r2SCAN meta-GGA predicts that cubic IrV6Si (Pm-3) has a calculated band gap of 0.00 eV.
HSE06 hybrid DFT gives hexagonal NiTlF3 a calculated band gap of 5.09 eV.
In experiments on B2S3 (phase not stated), the band gap is 3.7 eV. HSE06 hybrid DFT gives monoclinic boron sulfide (P21/c) a calculated band gap of 2.87 eV.
HSE06 hybrid DFT gives monoclinic MnCuCaTe3 (P21/m) a calculated band gap of 0.00 eV.
HSE06 hybrid DFT gives hexagonal CuNa2Cs3As2 (P63/mmc) a calculated band gap of 1.02 eV.
HSE06 hybrid DFT predicts that Cs4As2O5 (Cm) has a calculated band gap of 3.88 eV.
HSE06 hybrid DFT predicts that monoclinic UK2O2S2 (C2/m) has a calculated band gap of 2.65 eV.
HSE06 hybrid DFT gives orthorhombic cesium tetrachloromercurate (Pnma) a calculated band gap of 4.23 eV.
HSE06 hybrid DFT gives monoclinic SnFe2Cl6 (C2/m) a calculated band gap of 3.27 eV.
HSE06 hybrid DFT predicts that MgAs2Se4 (R-3m) has a calculated band gap of 1.14 eV.
HSE06 hybrid DFT predicts that BaBi(CO3)2 (C2/c) has a calculated band gap of 0.00 eV.
HSE06 hybrid DFT gives monoclinic In6Ba8O17 (C2/m) a calculated band gap of 1.67 eV.
HSE06 hybrid DFT predicts that cubic Cs2CdFeC6N6 (Fm-3m) has a calculated band gap of 5.71 eV.
HSE06 hybrid DFT predicts that orthorhombic HgZnAsO5H (Pnma) has a calculated band gap of 3.32 eV.
HSE06 hybrid DFT gives tetragonal Pb3Cs4Cl10 (I4/mmm) a calculated band gap of 2.96 eV.
HSE06 hybrid DFT gives triclinic BiSn3In3 (P-1) a calculated band gap of 0.00 eV.